Computed values

formula & space group & system & functional & result \\
\hline
VHfS$_{4}$ & P2/m, #10 & ultrathin sheet, 1-layer slab & PBE+D3(BJ) & nearest-neighbor distance averaged over all atoms 2.423 angstrom; height difference Δz between the highest and lowest atoms 2.984 angstrom; unit-cell parameter a 3.424 angstrom; b-axis lattice constant 5.943 angstrom \\
yttrium orthocobaltite & R$\bar{3}$c, #167 & (11$\bar{2}$0) surface, 10.6 Å thick & LDA & nearest-neighbor distance averaged over all atoms 1.920 angstrom; distance between the top and bottom atomic planes of the slab 9.846 angstrom; shortest interatomic distance d$_{min}$ 1.811 angstrom \\
Al$_{4}$P$_{2}$S$_{3}$ & - & (11$\bar{2}$0)-oriented film, ca. 8 Å thick, in the ordered crystal's own setting, outermost S sites occupied by Te & PBE & nearest-neighbor distance averaged over all atoms 2.418 angstrom; height difference Δz between the highest and lowest atoms 11.63 angstrom; nearest-neighbour distance from a substitution site to the rest of the slab 2.867 angstrom \\
LaCN$_{2}$Cl & P2$_{1}$/m, #11 & (010) surface, 8.0 Å thick & PBEsol & nearest-neighbor distance averaged over all atoms 1.784 angstrom; distance between the top and bottom atomic planes of the slab 6.821 angstrom; shortest interatomic distance d$_{min}$ 1.211 angstrom \\